r²SCAN gives Ca2IrPdZn (100) (space group Imm2) (6.2-Å-thick slab) a mean distance to the nearest neighbour of 2.638 Å, a distance between the film's outermost nuclei of 4.293 Å and a shortest distance between two atoms of 2.450 Å. GGA-PBEsol gives a (11-20) thin film of LaHg2 (thickness of about 8 Å, with substitution of the outermost Hg by Cu) a mean distance to the nearest neighbour of 2.729 Å, a height between the outermost atoms of 4.445 Å and a distance from a replaced site to the nearest atom of the rest of the film of 2.659 Å. HSE gives LaSeO3F (001) (space group P2_1/m) (6.7-Å-thick slab) a mean distance to the nearest neighbour of 1.892 Å, a distance between the film's outermost nuclei of 4.455 Å and a shortest distance between two atoms of 1.689 Å. r²SCAN gives the (100) surface of MgZrSn (space group P4/nmm) (10.2 Å film) a mean distance to the nearest neighbour of 2.890 Å, a distance between the film's outermost nuclei of 8.812 Å and a shortest distance between two atoms of 2.833 Å. HSE gives KCd2Zn2As3 (11-20) (space group R-3m) (4.2-Å-thick slab) a mean distance to the nearest neighbour of 2.580 Å, a distance between the film's outermost nuclei of 3.035 Å and a shortest distance between two atoms of 2.354 Å. GGA-PBEsol gives MnFe4Ni5 (110) (space group P4/m) (7.8-Å-thick slab) a mean distance to the nearest neighbour of 2.400 Å, a distance between the film's outermost nuclei of 6.883 Å and a shortest distance between two atoms of 2.336 Å. GGA-PBEsol predicts that Hf2Ga5 (100) (space group P4/mbm) (4.7-Å-thick slab) has a mean distance to the nearest neighbour of 2.602 Å, a distance between the film's outermost nuclei of 3.859 Å and a shortest distance between two atoms of 2.465 Å. HSE gives the (100) surface of CsSrCl3 (space group P4/mbm) (11.6 Å film) a mean distance to the nearest neighbour of 2.961 Å, a distance between the film's outermost nuclei of 10.68 Å and a shortest distance between two atoms of 2.749 Å.